DFT results

tetragonal Hf₀.₅Zr₀.₅O₂ (P42/nmc) whose cation sites are 6.25% Gd and 3.12% Ce and whose O sites are 1.56% vacant for charge compensation, stress-free, one quasi-random Zr15Hf14Gd2CeO63 cell / DFT (LDA) (remark: the same calculation in r2SCAN+rVV10 missed its lab check) / energy relative to the polar o-phase (Pca2_1): -4.1 meV per formula unit